First-principles data

With SCAN, we obtain for cubic potassium tantalum fluoride KTaF6 (No. 225) (on the lattice of RbTaF6) a theoretical E_gap of 7.10 eV.
Calculations on trigonal gold nickel antimonide AuNiSb2 (No. 164) with DFT (r2SCAN) yield a DOS near E_F (about ±0.2 eV) of 0.397 states/eV per atom, an average Fermi velocity of 7.325 10⁵ m/s, a direction-averaged Drude plasma frequency of 6.040 eV, a Drude plasma frequency for light polarized in the basal plane of 6.460 eV, a c-axis Drude plasma frequency of 5.099 eV and a direction-averaged resistivity scaling figure of merit (ρ_0λ) of 11.99 10⁻¹⁶ Ω m².
With DFT (r2SCAN), we obtain for Ti3Co2Cu (P4/mmm) (+1.5% biaxial strain in the (001) plane) a DOS near E_F (about ±0.2 eV) of 0.635 states/eV per atom, a spin polarization P close to the Fermi level of 35.76 %, a highest spin magnetic moment among all atomic sites of 1.510 μ_B, a strain energy of 3.775 meV/atom and a mean biaxial stress (tension positive) of 3.025 GPa.
Calculations on BaMn2Sn2 (I4/mmm) (+2.25% shear strain between [100] and [001]) with DFT (PBEsol) (remark: doubtful: a reported test of magnetic order or of stability may not show what is said of it) yield a lowest optical phonon frequency at Γ (imaginary shown as negative) of 31.89 cm⁻¹.
Calculations on trigonal hafnium molybdenum carbide HfMo2C3 (No. 164) with DFT (PBEsol) yield a theoretical E_gap of 0.00 eV.
With DFT (PBEsol), we obtain for orthorhombic InAl2PAs2 (No. 44) (at 0.5 GPa) a lowest optical phonon frequency at Γ (imaginary shown as negative) of 74.13 cm⁻¹, an average lattice thermal conductivity at 300 K of 22.65 W/m-K and an average κ_L at 300 K (isotopically pure) of 22.70 W/m-K.
Calculations on hexagonal Sr-Pd-In compound SrPd2In (No. 194) (+1% uniaxial strain along [11-20], other dimensions held) with DFT (PBEsol) yield a DOS near E_F (about ±0.2 eV) of 0.480 states/eV per atom, a strain energy of 0.755 meV/atom and a uniaxial stress (+ tensile, − compressive) of 1.169 GPa.
With HISS, we obtain for orthorhombic La-Pd compound La2Pd3 (No. 71) a theoretical E_gap of 0.00 eV.
Calculations on hexagonal zinc platinum gallium silicide Zn4Pt2GaSi (No. 187) with DFT (PBEsol) yield a ΔH_f of -0.40 eV atom⁻¹.
Calculations on AgCu2Cl4 (I-4) with PET-OMat-S (machine-learned potential) yield a lowest optical phonon frequency at Γ (imaginary shown as negative) of 42.45 cm⁻¹.
Calculations on trigonal Ga3Al2BN6 (No. 156) with DFT (PBEsol) (remark: without LO-TO splitting) yield a highest Γ-point phonon frequency of 1119 cm⁻¹.
With hybrid DFT (HSE06), we obtain for KGaTe2 (I-42d) a V/N of 36.9 Å3/atom.
Calculations on hexagonal Sr-Mg compound SrMg5 (No. 191) with vdW-DF2 yield a DOS near E_F (about ±0.2 eV) of 0.583 states/eV per atom.
Calculations on cubic barium strontium gold antimonide BaSrAuSb (No. 216) with DFT (PBEsol) yield a hole effective mass (harmonic mean over directions) of 0.239 mₑ, a VRH shear modulus G of 20.49 GPa, a Young's modulus E in the Hill approximation of 52.45 GPa, an elastic modulus C11 of 75.01 GPa and an elastic modulus C12 of 21.99 GPa.
Calculations on trigonal tungsten titanium carbide WTiC2 (No. 157) with MS0 yield a ΔH_f of 0.14 eV atom⁻¹.
Calculations on trigonal barium calcium phosphide BaCa2P2 (No. 164) with WC yield a theoretical lowest direct band-gap energy E_dir of 1.436 eV.
With DFT (PBEsol), we obtain for c-BP (-3.6% uniaxial strain along [001]) a strain energy of 14.75 meV/atom and a uniaxial stress (+ tensile, − compressive) of -11.15 GPa.
With DFT (r2SCAN), we obtain for KNO3 (R3m) (-0.5% biaxial strain in the (10-10) plane) an effective mass of electrons of 2.79 mₑ.
With mBEEF, we obtain for tetragonal platinum aluminum germanide PtAl4Ge (No. 123) a V/N of 17.6 Å3/atom.
With r2SCAN0, we obtain for tetragonal ordered Cd0.25Hg0.75Te (No. 121) (+6.75% shear strain between [001] and [110]) (remark: doubtful) a theoretical E_gap of 0.81 eV.
Calculations on tetragonal magnesium mercury tungsten nitride MgHg2WN4 (No. 121) with DFT (PBEsol) yield a ΔH_f of -0.01 eV atom⁻¹.
With DFT (r2SCAN), we obtain for tetragonal titanium germanide Ti2Ge (No. 140) a volumetric mass density of 5.772 g cm⁻³, a mean nearest-neighbour (NN) spacing of 2.614 Å, an a-axis lattice constant of 6.185 Å, a c lattice constant of 5.065 Å and a mean interatomic distance between titanium and its 15 nearest neighbouring atoms of 3.023 Å.
Calculations on monoclinic Ag2HgGeS3Te (No. 8) with DFT (PBEsol) yield a lowest optical phonon frequency at Γ (imaginary shown as negative) of 21.78 cm⁻¹.
Calculations on monoclinic CsISO2 (No. 8) with hybrid DFT (HSE06) yield a V/N of 29.3 Å3/atom.